DFT results

crystal  system  theory  remark  result
scission of SiH3F* into SiH2F* and H* on Si-terminated MnP-type RhSi(011) (cell axes ordered b < a < c)  -  r²SCAN+rVV10//rev-vdW-DF2  the same calculation in rev-vdW-DF2 missed its lab check; no saddle was found on the path  energy of the proposed path's top above the adsorbed reactant 0.43 eV; energy of the proposed path's top relative to the gas-phase reactant -0.45 eV
gaseous ZrCl(NH2)  name: amidochlorozirconium  PBE0-D3(BJ)//ωB97X-D3(BJ)  the singlet is spin-contaminated, so the true gap may differ much; a ground state's spin is unsure  electronic energy of the singlet relative to the triplet 0.12 eV
bare AlN(10-10)  etch step CH2F2(g) → CH2 (on 1 N) + 2 F (each on 1 Al) (CH2F2 breaking its C-F bond), 0.93 nm² cell  RPBE//r²SCAN+rVV10  not checked against measurements  adsorption energy before reaction (negative if bound) -0.16 eV; reaction energy (from the separated reactants to the product) -4.73 eV
a shorted capacitor of polar (Pca21) Hf0.5Zr0.5O2 (001) between Ti-ended TiN(111) electrodes  8 cation planes thick, ordered alloy, rock-salt TiN strained to fit the film, abrupt single-domain model, polarization counted from cubic fluorite, with 1/6 O removed for each outermost cation at its top interface, polarized toward the top interface  r²SCAN+rVV10  not checked against measurements; a band edge is near the Fermi level in r2SCAN+rVV10, so carriers may spill into the film  out-of-plane polarization in the film's middle as a share of the bulk's 89 %
cubic BAs  interstitial cobalt  HSE  a lower state may be missing; this method missed its lab check  highest stable charge 1 e; lowest stable charge 0.00 e
In-Zn-O in the amorphous phase (In:Zn at. ratio 1:3)  Zn atom (bonded to 4 O; 3.96 Å from the defect) at an O vacancy holding one H (charge -1; as H on metal; the missing O was bonded to 1 In and 3 Zn; nearest metals Zn at 1.5 Å, Zn at 1.8 Å, In at 2.0 Å, Zn at 2.5 Å and Zn at 3.1 Å)  HSE06 on r²SCAN geometries  such values missed their lab check; a learned potential made the glass; it may ionize in a larger cell; metals trap two of the electrons, and in HSE06 such forms are almost never as stable as charge +1; the sign means little, as η is near 1  quadrupole coupling C_Q of ⁶⁷Zn -12.7 MHz
wurtzite Al0.83Sc0.17N with Gd on 12.5% of the cation sites  stress-free, one quasi-random Al34Sc8Gd6N48 cell, single domain  GGA-PBEsol  not checked against measurements  piezoelectric constant e33 2.29 C/m²; piezoelectric constant e31 -0.73 C/m²; piezoelectric constant e15 -0.33 C/m²; piezoelectric constant e31,f of a clamped film -2.04 C/m²
clean C54-TiSi2(001) slab  C atom (bonded to 3 H and Al, and to Ti of the surface; one of 2 alike) of intact adsorbed AlMe2(OiPr), coverage 0.64 per nm²  PBEsol ΔSCF on r²SCAN+rVV10 geometries  not checked against measurements; the thin slab distorts; the surface is metastable, as it has a lower form; a bond of the surface opens  core-level C 1s binding-energy shift (relative to C bonded to 3 H and Al in gaseous AlMe2(OiPr), after adding the adsorbate-free surface's work function) -1.67 eV
gas-phase reaction TeH(OMe) → Te + MeOH  -  CCSD(T)//PBE0-D3(BJ)  not checked against measurements; spin-orbit coupling is treated only roughly  reaction enthalpy at 298 K 39.2 kJ/mol
2-butyne adsorbed on hydroxylated α-Al2O3(0001), with 15.3 bridging OH per nm²  coverage 0.73 per nm², intact  r²SCAN+rVV10 in VASP  not checked against measurements  adsorption energy (negative if bound) -0.56 eV
a-TiO2 with an OH site density of 4.1 sites/nm²  reaction O-H* + MoO2Cl2 → O-MoO2Cl* + HCl at a full inhibitor layer of butylphosphonic acid (bound by BuPO3H2 + OH* → PC4H10O3* + H2O; 3.4 per nm²), 1.46 nm² cell, gas at 10 Pa  transition-state theory on rev-vdW-DF2//r²SCAN+rVV10  not checked against measurements; a higher saddle may lie on the way; an unconfirmed saddle; one patch of a glass that a learned potential made; with estimated vibrations  log10 of the rate constant of the reaction from the adsorbed state in s⁻¹ (400 °C) -8.8
clean NiAl(110)  surface Al atom (bonded to 6 Ni and 4 Al, and to W of the adsorbate; 0.1 Å above the adsorbate-free surface's top heavy atom) beside reacted W(CO)6 (split into C5O5W (on Al and Ni) and CO (on Ni)), coverage 1.08 per nm²  r²SCAN+rVV10  other products may be lower  shortest bond length Al-Ni 2.45 Å; longest bond length Al-Ni 2.58 Å; shortest bond length Al-Al 2.85 Å; longest bond length Al-Al 2.97 Å; bond length Al-W (to the adsorbate) 2.83 Å